DFT results

Q: What does r2SCAN+D3(BJ) give for Cd3MgS2Se2 (Cmm2)?
A: The E_f is -1.0 eV per atom.